When BaPtF4 (No. 140) (element: F) is calculated with an NMR calculation (GIPAW in r²SCAN-L), the Ω(¹⁹F) is 473 ppm.

When Ba3Rh2F12 (No. 224) (element: F) is calculated with an NMR calculation (GIPAW in r²SCAN-L), the Ω(¹⁹F) is 485 ppm.